Ca5OSe4 (I4/mmm); PBEsol; directionally averaged hole effective mass (harmonic mean) 0.420 m₀
GaS (P-6m2); PBE+D3; directionally averaged hole effective mass (harmonic mean) 0.362 m₀
ordered Hg0.25Zn0.75S0.5Se0.5 (Cm); LDA; directionally averaged hole effective mass (harmonic mean) 0.154 m₀
ordered Cd0.25Zn0.75S0.75Te0.125Se0.125 (Pm); PBEsol; directionally averaged hole effective mass (harmonic mean) 0.296 m₀
cadmium indium aluminum oxide CdInAlO4 (R3m); PBE; directionally averaged hole effective mass (harmonic mean) 2.850 m₀
ordered GeS0.25Se0.75 (Pm), +1% uniaxial strain along [010], other dimensions held; rev-vdW-DF2 (remark: doubtful); directionally averaged hole effective mass (harmonic mean) 0.497 m₀
α-WO3 (P4/nmm), +2.25% uniaxial strain along [001]; PBEsol (remark: doubtful); directionally averaged hole effective mass (harmonic mean) 1.615 m₀; E(ε) − E(0) 3.367 meV atom⁻¹
GeSi2O6 (C2), +3% biaxial strain in the (001) plane; PBEsol (remark: doubtful); directionally averaged hole effective mass (harmonic mean) 3.304 m₀
Al2S2Se (P-3m1); LDA (remark: doubtful: the gap is so narrow that the bands may be inverted); directionally averaged hole effective mass (harmonic mean) 0.566 m₀
PbCdS2O6 (Pm); revPBE; directionally averaged hole effective mass (harmonic mean) 1.614 m₀
ordered GaP0.25As0.75 (Amm2), +1.5% biaxial strain in the (001) plane; PBEsol; directionally averaged hole effective mass (harmonic mean) 0.082 m₀; E(ε) − E(0) 3.611 meV atom⁻¹; average in-plane stress (tensile positive) 1.721 GPa
lithium barium silicide Li2BaSi4 (Ima2); r2SCAN+D4; directionally averaged hole effective mass (harmonic mean) 0.378 m₀
potassium silver oxide KAgO (I4/mmm); r²SCAN (remark: doubtful); directionally averaged hole effective mass (harmonic mean) 3.245 m₀
PbMgSeTe (R3m); LDA; directionally averaged hole effective mass (harmonic mean) 0.362 m₀; G_Hill 9.73 GPa; aggregate Young's modulus Y (VRH) 26.95 GPa; elastic constant C11 50.34 GPa; elastic constant C12 31.87 GPa
Ta3VO10 (Amm2); PBEsol (remark: doubtful); directionally averaged hole effective mass (harmonic mean) 3.993 m₀
Mn2P2O7 (P21/c), -1.6% biaxial strain in the (001) plane; LDA (remark: not the ground state); directionally averaged hole effective mass (harmonic mean) 1.710 m₀; largest on-site spin moment 4.455 Bohr magnetons; E(ε) − E(0) 3.331 meV atom⁻¹; average in-plane stress (tensile positive) -2.872 GPa